Simulation summary

initially bare α-quartz SiO2(0001), closed by siloxane bridges, after replacing 2.8 O per nm² by S, reaction O(surface) + 1/2 S2(g) → S(surface) + 1/2 O2(g), 1.44 nm² cell by r2SCAN+rVV10 (remark: not checked against measurements) => integral reaction energy at this coverage, averaged from zero coverage 3.13 eV